Simulation summary

1. baddeleyite-type HfO₂, defect pair of F substituting for O and Ti substituting for Hf (F_O–Ti_Hf), energetically preferred configuration in each charge state: r2SCAN meta-GGA (remark: its two charges lie on unlike sites or axes; not checked against measurements) transition level above valence band (+1/0) 2.89 eV, pressure coefficient of the transition level's height above the valence band (+1/0) 22 meV/GPa, pressure coefficient of the transition level's depth below the conduction band (+1/0) -16 meV/GPa
2. amorphous In-Zn oxide (In:Zn = 1:1), O atom (neighbours Zn at 2.02 Å (which has 3 O), Zn at 2.03 Å (5 O), In at 2.06 Å (5 O), In at 2.15 Å (5 O); 2.67 Å from the defect) at an O vacancy (charge 0; the missing O was bonded to 3 In and 1 Zn; nearest metals Zn at 1.8 Å, In at 2.0 Å, In at 2.5 Å, In at 2.7 Å and Zn at 2.8 Å): r²SCAN ΔSCF (remark: not checked against measurements; a learned potential made the glass) core-level O 1s binding-energy shift (relative to its element's mean in the defect-free film) 0.23 eV
3. amorphous In-Ga-Zn oxide (In:Ga:Zn = 2:1:2), O atom (bonded to 3 In; 3.17 Å from the defect) at an O vacancy (charge 0; the missing O was bonded to 2 In and 2 Zn; nearest metals Zn at 1.8 Å, In at 1.9 Å, Zn at 2.2 Å, In at 2.5 Å and In at 2.9 Å): r2SCAN meta-GGA (remark: not checked against measurements; a learned potential made the glass; it may ionize in a larger cell; with the core hole its sign may differ) initial-state O 1s binding-energy shift (relative to its element's mean in the defect-free film) -0.41 eV, initial-state O 1s binding-energy shift (relative to the same atom without the defect) 0.21 eV
4. WF₆ on unpassivated, bare Ir(111), molecular adsorption, coverage 0.98 nm⁻²: rev-vdW-DF2 (remark: the same calculation in r2SCAN+rVV10 missed its lab check) adsorption energy (negative if bound) -0.28 eV
5. O interstitial in 5:1:6 (In:Ga:Zn) amorphous In-Ga-Zn oxide, at a site where it rests at charge 0 as a peroxide ion, with O bonded to In at 2.20 Å, In at 2.28 Å, In at 2.55 Å, and O bonded to In at 2.23 Å, In at 2.28 Å, Zn at 2.40 Å: HSE06 hybrid DFT (remark: a learned potential made the glass; not checked against measurements, and a related check on crystals missed; a single hole may be bound too weakly; one site in one model) transition level below conduction band (0/-1) -0.04 eV, transition level above valence band (0/-1) 2.26 eV
6. N on O's site in amorphous InGaZnO4 of low density (4.75 g/cm³), at an O site originally bonded to Zn at 1.95 Å, Zn at 2.00 Å, Zn at 2.05 Å, In at 2.06 Å, Fermi level at the conduction band minimum, against ½N2 and ½O2: DD-PBE0 (remark: a learned potential made the glass; not checked against measurements, and a related check on crystals missed; one site in one model) formation energy (charge +1) 6.39 eV, formation energy (charge -1) 3.51 eV
7. HCOOH adsorbed on θ-TaN(0001), with a full layer of NH in the places of the next N, coverage 1.12 per nm², intact: r²SCAN+rVV10 (remark: an idealized termination) shortest hydrogen bond (O-H···N, from the adsorbate's H to the acceptor) 2.06 Å, largest change in O-H bond length on adsorption 0.025 Å, largest change in C-O bond length on adsorption -0.016 Å, largest change in C-H bond length on adsorption 0.002 Å
8. H-terminated Si(100)-(2×1), one H per surface dimer atom, reaction Si-H* + HfCp2Cl2 → Si-Hf(C5H5)Cl2* + CpH (HfCp2Cl2 = dichlorobis(cyclopentadienyl)hafnium), in-plane cell area 1.18 nm²: HSE06-D3(BJ)//r²SCAN+rVV10 (remark: not checked against measurements) reaction energy (from the separated reactants to the adsorbed products) 0.53 eV, reaction energy (from the separated reactants to the separated products) 0.60 eV, desorption energy of the gaseous product 0.07 eV